Computed values

According to HSEsol, Ca₂Zn₄AlSn₃ (C222) (remark: doubtful) has a DOS within ~0.2 eV of EF of 0.184 states/eV per atom.

According to r²SCAN, CdZnTe₂ (Amm2) has a DOS within ~0.2 eV of EF of 0.236 states/eV per atom and a mean Fermi velocity ⟨vF⟩ of 5.197 10⁵ m/s.

At the r²SCAN level, GeSi₄C₄Sn (Cm) shows a DOS within ~0.2 eV of EF of 0.073 states/eV per atom.

At the r²SCAN level, AlB2-type yttrium disilicide (-2% uniaxial strain parallel to [0001]) shows a DOS within ~0.2 eV of EF of 0.556 states/eV per atom, a mean Fermi velocity ⟨vF⟩ of 7.357 10⁵ m/s, a ΔE vs. the undeformed cell of 3.047 meV/atom and a uniaxial stress σ (positive in tension) of -2.412 GPa.

At the mTASK level, C₂GeSi (R3m) shows a DOS within ~0.2 eV of EF of 0.184 states/eV per atom.

At the DFT-LDA level, AuAlO₂ (I-42d) (in the AgAlO₂ lattice) shows a DOS within ~0.2 eV of EF of 0.405 states/eV per atom.

According to vdW-DF2, ZrRuCoAl (F-43m) has a DOS within ~0.2 eV of EF of 0.155 states/eV per atom and a mean Fermi velocity ⟨vF⟩ of 3.507 10⁵ m/s.

According to r²SCAN, Y₅CSe₄ (I4/m) has a DOS within ~0.2 eV of EF of 0.436 states/eV per atom, a VRH shear modulus G of 50.16 GPa, a polycrystalline Young's modulus (Hill) of 125.1 GPa, a Poisson's ratio from the Hill-averaged bulk and shear moduli of 0.247, a longitudinal acoustic velocity (polycrystalline average) of 5.130 km s⁻¹ and a polycrystalline transverse sound velocity of 2.973 km s⁻¹.